Calculations on hexagonal Ir2ZnB in P6_3/mmc with DFT-r2SCAN yield a formation energy per atom of -0.3 eV/atom.

Calculations on BiCdSe<sub>2</sub>I in C2/m, monoclinic with r²SCAN+rVV10 yield a mean Bi Bader volume of 25.4 Å3, a mean Cd Bader volume of 18.2 Å3, a mean Se Bader volume of 30.4 Å3 and a mean I Bader volume of 41.2 Å3.

Calculations on Y3Rh2Ag in P4/mmm with DFT-r2SCAN yield an ε″ (interband, 0.5 eV) of 53, an ε″ (interband, 0.75 eV) of 33, an ε″ (interband, 1 eV) of 25, an ε″ (interband, 1.25 eV) of 18, an ε″ (interband, 1.5 eV) of 13 and an ε″ (interband, 2 eV) of 9.0.

Calculations on Zn3GaAlSe6 in R3 with DFT-r2SCAN yield a hull distance of 22 meV/atom, a cohesive energy per atom of 3.21 eV/atom and a crystallographic density D<sub>x</sub> of 4.83 g/cc.

Calculations on C<sub>24</sub>H<sub>22</sub>FeN<sub>4</sub>O<sub>2</sub> in P-1, triclinic with r²SCAN+rVV10 yield a computed min. direct gap of 2.82 eV.

Calculations on FeGaCl<sub>6</sub> in Cm, monoclinic with r²SCAN+U+rVV10 shifted to the HSE06 gap yield a lowest photon energy with direct absorption coefficient α<sub>dir</sub> ≥ 1 μm⁻¹ of 3.43 eV, a computed absorption onset relative to the band gap of 0.06 eV, a lowest photon energy with direct absorption coefficient α<sub>dir</sub> ≥ 10 μm⁻¹ of 3.57 eV, a direct-transition absorption coefficient α(589 nm) of 0.00 per μm and an ideal PCE at 0.5 μm absorber thickness (direct transitions only) of 1.6 %.

With DFT-r2SCAN, we obtain for YNiRh<sub>2</sub>B in P4/mmm, tetragonal a formation energy per atom of -0.7 eV/atom.

Calculations on FeIrPd in P4/nmm, tetragonal with DFT-r2SCAN yield a D(E<sub>F</sub>) with spin-orbit interaction of 0.73 per eV per atom.

With r²SCAN+rVV10, we obtain for KPb<sub>2</sub>SbCl<sub>8</sub> in P2/m, monoclinic an electron effective mass m<sub>n</sub>* (density of states) of 2.1 mₑ, a N<sub>C</sub> (300 K) of 7.5e+19 cm^-3, an energy separation to the next conduction band of 0.01 eV, a valence-band hole effective mass of 0.88 mₑ, a hole DOS mass m<sub>dh</sub> of 0.91 mₑ and an effective DOS N<sub>v</sub> (T = 300 K) of 2.2e+19 cm^-3.

With DFT-r2SCAN, we obtain for Ir<sub>6</sub>ZnGa<sub>5</sub> in Cmmm, orthorhombic an electronic density of states at the Fermi level N(E<sub>F</sub>) of 0.14 per eV per atom.

With GW (G₀W₀@r²SCAN), we obtain for La(CO<sub>3</sub>)F (lanthanum carbonate fluoride) in P-62m, hexagonal a computed E<sub>g</sub> of 8.3 eV.

With DFT-r2SCAN, we obtain for SrPtSi<sub>3</sub> in I4mm, tetragonal a Sr 4d projected DOS at the Fermi level (states/eV per Sr atom) of 0.17, a Pt 5d projected DOS at the Fermi level (states/eV per Pt atom) of 0.19 and a Si 3p projected DOS at the Fermi level (states/eV per Si atom) of 0.28.